Task: estimate the DD-PBE0 on HSE06 geometries result for Si_C-Ti_Si in 4H-silicon carbide (space group P63mc, #186) (4H polytype, charge +3, spin 1/2, on the quasi-cubic site of C and the quasi-cubic site of Si, about Cs symmetry, nucleus: Si with 4 C at 1.88 to 1.91 Å, 5.08 Å from the atom with the most spin, mean of 2 alike) (remark: the ground state is unsure).
Answer: net spin within the atom's Voronoi cell 0.013 electrons

Q: What does HSE give for Mg on Hf's site next to Mg on Hf's site in HfO2 (space group Pca21) (charge -1, spin 1/2, about C1 symmetry, nucleus: Hf with 7 O at 2.06 to 2.28 Å, 4.14 Å from the atom with the most spin) (remark: this charge is never the stable one; the electron may be partly the host's own)?
A: The net spin within the atom's Voronoi cell is 0.000 electrons.

Q: What does PBEsol on HSE06 geometries give for Y_Zr-H_i in ordered Hf0.5Zr0.5O2 (space group Pc, #7) (polar orthorhombic phase, Hf and Zr in alternate (001) planes, charge -1, spin 1/2, about C1 symmetry, nucleus: Hf with 7 O at 2.04 to 2.28 Å and 1 H at 2.40 Å, 3.38 Å from the atom with the most spin) (remark: this charge is never the stable one)?
A: The net spin within the atom's Voronoi cell is 0.036 electrons.

Task: estimate the HSE result for Cd_Ga-V_N in gallium nitride (charge +1, spin 1/2, about Cs symmetry, nucleus: Ga with 4 N at 1.89 to 1.96 Å, 3.18 Å from the atom with the most spin) (remark: this charge is never the stable one).
Answer: net spin within the atom's Voronoi cell 0.001 electrons, s-projected spin magnetization within the atom's PAW sphere 0.001 electrons and N_p↑ − N_p↓ in the atom's PAW sphere -0.001 electrons

Task: estimate the PBEsol on HSE06 geometries result for Ta_Ga in gallium phosphide (charge 0, spin 1, about Td symmetry, nucleus: Ta with 4 P at 2.42 to 2.43 Å, part of the defect and with the most spin).
Answer: net spin within the atom's Voronoi cell 1.190 electrons